## GeSi₃O₈ (No. 5), uniaxial strain ∥ [010]: +1.2%
rigid-ion Morse (force field) results
volume: 14.8 Å^3/atom

## cadmium zirconate (No. 161), uniaxial strain ∥ [1-100]: +1.5%
MACE-MPA-0 (machine-learned potential) results
volume: 13.6 Å^3/atom